DFT results

Within PBE, double perovskite WCuBa2O6 is found to have a calculated density of 7.39 g/cm3, an energy above the convex hull of competing phases of 43 meV atom⁻¹, an E_coh of 5.68 eV per atom and a density of states at the Fermi energy of 0.08 per eV per atom. niobium cobalt boride (NbCoB) (#62) was studied in r2SCAN, where its calculated density equals 8.30 g/cm3, its energy above the convex hull of competing phases equals 47 meV atom⁻¹, its E_coh equals 6.30 eV per atom and its density of states at the Fermi energy equals 0.67 per eV per atom. Cu3Au-type Ir3Ta was studied in PBE, where its calculated density equals 20.84 g/cm3, its E_coh equals 8.22 eV per atom and its density of states at the Fermi energy equals 0.33 per eV per atom. Experimentally, it has a density of 20.6 g/cm³ (approximate). lithium molybdenum selenide (Li2Mo3Se4) (#148) was studied in r2SCAN, where its calculated density equals 6.03 g/cm3 and its E_coh equals 4.23 eV per atom. Within r²SCAN+rVV10, potassium copper bromide (K5Cu3Br9) (#8) is found to have a calculated density of 3.68 g/cm3, an energy above the convex hull of competing phases of 49 meV atom⁻¹ and an E_coh of 3.07 eV per atom. Within r2SCAN, Mn2FeCrO6 (R3) is found to have a calculated density of 5.35 g/cm3 and an E_coh of 5.20 eV per atom. thorium cobalt gallium germanide (Th3Co2Ga4Ge3) (#65) was studied in r2SCAN, where its calculated density equals 9.30 g/cm3, its E_coh equals 4.76 eV per atom and its density of states at the Fermi energy equals 0.602 per eV per atom. thallium niobium fluoride (TlNbF6) (#225) (no spin) was studied in r²SCAN+U, where its calculated density equals 3.26 g/cm3. Within r²SCAN+U, sodium aluminum chromium fluoride (NaAlCrF6) (#15) is found to have a calculated density of 3.22 g/cm3. Within r²SCAN+U+rVV10, cesium iron chloride (CsFeCl4) (#63) is found to have a calculated density of 3.07 g/cm3. Measurements on CsFeCl4 (BaSO4 type, Pnma) find a density of 2.74 g/cm³ (single crystal). sodium vanadium oxide (NaV2O3) (#36) was studied in r²SCAN+U, where its calculated density equals 4.61 g/cm3, its energy above the convex hull of competing phases equals 44 meV atom⁻¹ and its density of states at the Fermi energy equals 0.19 per eV per atom. Within r2SCAN, Li3BS3 (R3m) is found to have a calculated density of 1.70 g/cm3. CoB2O4 (C2/c) was studied in r²SCAN+U, where its calculated density equals 4.35 g/cm3 and its energy above the convex hull of competing phases equals 47 meV atom⁻¹. Within r²SCAN+U, NiCoO5P (#15) is found to have a calculated density of 4.50 g/cm3. Within r²SCAN+U, vanadium chloride (VCl2) (#227) is found to have a calculated density of 3.00 g/cm3 and an energy above the convex hull of competing phases of -224 meV atom⁻¹. When VCl2 (P-3m1) is measured, the density is 3.09 g/cm³ (293 K). Within PBE, LaB3C3 clathrate (no spin) is found to have a calculated density of 5.83 g/cm3 and an E_coh of 6.74 eV per atom.